According to transition-state theory on HSE06-D3(BJ)//r2SCAN+rVV10, the reaction SiH3(g) + Cl* → SiH3Cl(g) (abstraction by a radical) at a surface Si atom on chlorine-covered (111) surface of silicon (in-plane supercell area of 1.15 nm²) (remark: r2SCAN+rVV10 missed its lab check on barriers; a barrierless path may exist) has a log10 of the number of barrier crossings per second per free site from the gas at 1 Torr and 400 °C of 3.6, a log10 of the number of barrier crossings per second per free site from the gas at 1 Torr and 600 °C of 3.8, a log10 of the number of barrier crossings per second per free site from the gas at 1 Torr and 800 °C of 4.0 and a log10 of the number of barrier crossings per second per free site from the gas at 1 Torr and 1000 °C of 4.1.
At the transition-state theory on rev-vdW-DF2//r2SCAN+rVV10 level, the reaction PH3(g) + H* → PH2* + H2(g) (exchange with a surface group; the two bonds swap partners) at a surface Ge atom next to Si on H-covered Si(001)-2×1 (2.36 nm² cell) (remark: not checked against measurements) shows a log10 of the number of barrier crossings per second per free site from the gas at 1 Torr, 400 °C of -10.1, a log10 of the number of barrier crossings per second per free site from the gas at 1 Torr, 600 °C of -7.0, a log10 of the number of barrier crossings per second per free site from the gas at 1 Torr, 800 °C of -5.0 and a log10 of the number of barrier crossings per second per free site from the gas at 1 Torr, 1000 °C of -3.6.
According to transition-state theory on rev-vdW-DF2//r2SCAN+rVV10, the reaction O-SiMe3* + NH2 → O-SiMe2(CH2)* + NH3 (hydrogen abstraction by a radical; following O-H* + SiMe3(NMe2) → O-SiMe3* + HNMe2; the grafted Si is bonded to one O of the surface) on α-cristobalite SiO2(101) with 4.9 single silanols per nm² (1.63 nm² cell) (remark: not checked against measurements; depends on whether the radical takes a hydrogen bond) has a log10 of the number of barrier crossings per second per free site from the gas at 1 Torr, 100 °C of 3.2, a log10 of the number of barrier crossings per second per free site from the gas at 1 Torr, 200 °C of 3.2, a log10 of the number of barrier crossings per second per free site from the gas at 1 Torr, 300 °C of 3.2, a log10 of the number of barrier crossings per second per free site from the gas at 1 Torr, 400 °C of 3.3, a log10 of the surface reaction rate constant in s⁻¹, starting from the adsorbed state, at 100 °C of 8.2 and a log10 of the surface reaction rate constant in s⁻¹, starting from the adsorbed state, at 200 °C of 9.2.